First-principles data

crystal	space group	theory	bulk modulus B [GPa]
Al1 Li1 Si1 Te4	Pm	r2SCAN+rVV10	28
Sr3Fe2Nb4O11	P4/mmm	r2SCAN meta-GGA	183
As1 C2 Hf2 P1 Ta2	P63mc	r2SCAN meta-GGA	217
Cr1 O7 Sb1 Tm2	Imma	r2SCAN+U	202
Ca2Ga2TeO8	C2/m	r2SCAN meta-GGA	123
C2 Zn1	P42/mnm	r2SCAN meta-GGA	84
Mo2 Si1 Tc1	P42/mmc	r2SCAN meta-GGA	275
Cu7 Pd2 Te12	P-31m	r2SCAN+rVV10	74
In4 N4 O1 Zn1	Cmc21	r2SCAN+rVV10	140
PtBe4Al	R-3m	r2SCAN meta-GGA	163
Bi4 Pb1 Sb4 Se1	I4	r2SCAN+rVV10	41
Lu2PtC	R-3m	r2SCAN+rVV10	125
O3 Pb1 Pt1	R-3	r2SCAN+rVV10	47
Bi1 Sb3 Zn2	P21/c	r2SCAN meta-GGA	42
Ba1 S5 Sn1 Sr3	P1	r2SCAN+rVV10	47
Ti3SeS5	Pmn21	r2SCAN+rVV10	51
ZnBeGeSiN4	I-4	r2SCAN meta-GGA	210
Nb2 O1 Zr1	P4/nmm	r2SCAN meta-GGA	193
C3 Si1 V4	P63/mmc	r2SCAN meta-GGA	253
Cs1 Fe8 Rb2 Te8	Immm	r2SCAN meta-GGA	22
Ba1 Ca1 Cu4 O8	Cmmm	r2SCAN meta-GGA	77
Mg2VWO6	P1	r2SCAN+U	167
S18 Sc14 Ti1	C2/m	r2SCAN meta-GGA	86
Ge3 Se2 Te1	Pnma	r2SCAN+rVV10	27